Computed values

NpAsS (space group No. 129) by PBEsol+SOC (remark: doubtful: differences from other cells or methods may come from unequal k-meshes, smearings or other settings) → net magnetic moment μ 1.0 μB per atom
BaO6Br2 (space group C2/c), (110) surface, 12.3 Å film by HSE06 hybrid DFT → calculated minimum direct energy gap 6.005 eV
Rh-Co-Ni compound Rh4CoNi4 (space group No. 139), (110)-oriented surface, 10.8 Å film by DFT-LDA → electronic DOS in a window of about ±0.2 eV centered on the Fermi energy 1.702 states/eV per atom, spin polarization P close to the Fermi level -13.43 %, maximum local spin moment 1.660 Bohr magnetons
Sr2Zn6Sn3 (space group P31m) by DFT (PBEsol) → electronic DOS in a window of about ±0.4 eV centered on the Fermi energy 0.248 states/eV per atom
BaPdGa, (110) film, about 10 Å thick (on the ordered crystal's own axes), with La for the outermost Ba by WC → electronic DOS in a window of about ±0.2 eV centered on the Fermi energy 0.660 states/eV per atom
Sr-Ir-Au-In compound Sr2IrAuIn4 (space group No. 38), (010)-oriented surface, 9.0 Å film by r2SCAN meta-GGA → surface energy 0.9 J/m^2
Ba2LaRuS3O3 (space group No. 42) by r²SCAN+D3(BJ)-ATM → net magnetic moment μ 0.3 μB per atom
Co-Al compound Co2Al5 (space group No. 166), (11-20)-oriented surface, 6.9 Å film by DFT (PBEsol) → mean NN distance 2.490 Å, distance between the top and bottom atomic planes of the slab 5.643 Å, shortest interatomic distance 2.336 Å
Mg2GeO4 (space group No. 141), Ti-for-Mg substitution (TiMg), 1 in 8 by r2SCAN meta-GGA (remark: doubtful: the moment doesn't fit the electron count, so bands are partly filled on this k-mesh) → net spin magnetic moment per cell 1.688 Bohr magnetons, maximum local spin moment 1.312 Bohr magnetons
LaYMn2Al6 (space group Fm-3m) by PET-OMat-S (machine-learned potential) → bulk modulus B 83 GPa
Ta-Fe-Pt compound TaFePt14 (space group No. 123), neutral vacant Pt site (VPt) (site 1 of 5), 32-atom cell, from the pure elements by DFT (PBEsol) → formation energy 1.0 eV
KLiHgF6 (potassium lithium mercury fluoride) (space group No. 149) by r²SCAN+SOC → ΔE_f -1.9 eV/atom